First-principles data

BaSrPtBi in F-43m; r2SCAN meta-GGA; D_calc: 8.19 g cm⁻³; cohesive energy per atom: 3.68 eV/atom; density of states at the Fermi level: 0.84 per eV per atom
MgV2Rh2 in I4/mmm; GGA-PBEsol; D_calc: 7.99 g cm⁻³; density of states at the Fermi level: 0.73 per eV per atom
ThNiCuGe2 in P4/nmm; r2SCAN meta-GGA; D_calc: 9.68 g cm⁻³; energy relative to competing phases: -1 meV/atom; cohesive energy per atom: 5.09 eV/atom; density of states at the Fermi level: 0.39 per eV per atom
LaF3 in P63/mmc; r2SCAN meta-GGA; D_calc: 5.92 g cm⁻³; cohesive energy per atom: 6.13 eV/atom; vs experiment: LaF3 (P-3c1): cohesive energy = 6.13 eV per atom (heats of formation); LaF3 (hexagonal, P-3c1): density = 5.9 g/cm³ (298 K)